DFT results

Task: estimate the RPBE result for GaSb (F-43m) (under a constant hydrostatic tension of 2 GPa, in tension along [100], other stresses relaxed, stress and strain counted from the hydrostatic state) (remark: not checked against measurements).
Answer: ideal tensile strength (first peak of the true stress) 8.38 GPa and engineering tensile strain at the peak stress 30 %